DFT results

- strontium palladium germanide Sr₃Pd₂Ge₄ (C2/m), (001) surface plane, d_slab = 17.5 Å: DFT-r2SCAN DOS within ~0.2 eV of E_F 0.367 states/eV per atom
- (100) intermetallic TaCo₂Al₅ surface (I4/mmm), d_slab = 3.9 Å: HSE03 DOS within ~0.2 eV of E_F 0.390 states/eV per atom, spin polarization near E_F -34.28 %, max. atomic spin moment m_s 1.757 μ_B
- Au3SnSb2 (I4/mmm), (100) surface, 4.0 Å film: DFT-HSE06 DOS within ~0.2 eV of E_F 0.356 states/eV per atom
- (112̄0) intermetallic HfTa₂Nb₂ surface (R3̄m), d_slab = 11.7 Å: DFT-HSE06 DOS within ~0.2 eV of E_F 1.147 states/eV per atom
- (100) ordered Mg₀.₇₅Zn₀.₂₅Ga surface (Immm), d_slab = 6.0 Å: r²SCAN+SOC DOS within ~0.2 eV of E_F 0.366 states/eV per atom
- lanthanum bismuth antimonide LaBi₂Sb₂ (Cmcm), (110) surface plane, d_slab = 8.8 Å: optPBE-vdW DOS within ~0.2 eV of E_F 0.638 states/eV per atom
- nickel selenide NiSe, (110) film, slab thickness of about 9 Å: DFT-PBEsol DOS within ~0.2 eV of E_F 0.868 states/eV per atom
- (101) β-MoNi₄ surface, d_slab = 6.0 Å: DFT-PBEsol DOS within ~0.2 eV of E_F 1.312 states/eV per atom
- (100) intermetallic FeRhCo₂ surface (I4̄m2), d_slab = 7.2 Å: r²SCAN+rVV10 DOS within ~0.2 eV of E_F 0.759 states/eV per atom, spin polarization near E_F -61.04 %, max. atomic spin moment m_s 3.309 μ_B
- (101̄1) D019 Ti₃Sn surface (P6₃/mmc), d_slab = 6.9 Å: DFT-r2SCAN DOS within ~0.2 eV of E_F 1.319 states/eV per atom
- (001) intermetallic Hf₂Sn surface (I4/mmm), d_slab = 14.4 Å: vdW-DF-C09 DOS within ~0.2 eV of E_F 1.171 states/eV per atom
- niobium zinc silicide Nb₄ZnSi (P4/mcc), (101) surface plane, d_slab = 7.8 Å: DFT-PBEsol DOS within ~0.2 eV of E_F 0.902 states/eV per atom